First-principles data

Formula & Symmetry & Functional & Remark & Formation energy per atom [eV/atom] \\
\hline
YGaO3 & I4/mcm & LDA & - & -2.98 \\
Na$_{6}$CuAgO$_{4}$ & R$\bar{3}$ & GGA-PBE & - & -1.01 \\
K$_{3}$NaGa$_{6}$ & I4mm & PET-MAD-S 1.6 (machine-learned potential) & - & -0.20 \\
InGaSeTe & C2 & LDA & doubtful: it includes the strain energy of another functional's geometry & -0.28 \\
NbMo$_{2}$S$_{6}$ & Cm & vdW-DF & doubtful: it includes the strain energy of another functional's geometry & -1.00 \\
PtGa$_{4}$ & Ccce & GGA-PBEsol & - & -0.31 \\
CsK & P4/mmm & GGA-PBEsol & - & 0.00 \\
Ca$_{4}$MgPb$_{3}$Ge$_{4}$ & P$\bar{4}$3m & r²SCAN & - & -0.34 \\
SnSiGe2O8 & P2 & GGA-PBE & doubtful: it includes the strain energy of another functional's geometry & -1.76 \\
Ga4Al2P5N & C2 & GGA-PBEsol & - & -0.46 \\
Mg4Zn2CdO7 & C2/m & r2SCAN+rVV10 & - & -2.32 \\
Al$_{2}$Sc$_{3}$N$_{5}$ & Immm & PET-OMat-S+D3(BJ) (machine-learned potential) & - & -1.77 \\
GeGaSbTe$_{4}$ & R3m & MACE-MPA-0 (machine-learned potential) & doubtful: it includes the strain energy of another functional's geometry & -0.17 \\
GaAl$_{3}$O$_{6}$ & R3 & LDA & - & -3.09 \\
Al$_{2}$Ga$_{4}$P$_{3}$As$_{3}$ & P1 & GGA-PBE & - & -0.45 \\
Nb$_{2}$WMo & P2/m & PET-OMat-S (machine-learned potential) & - & -0.04 \\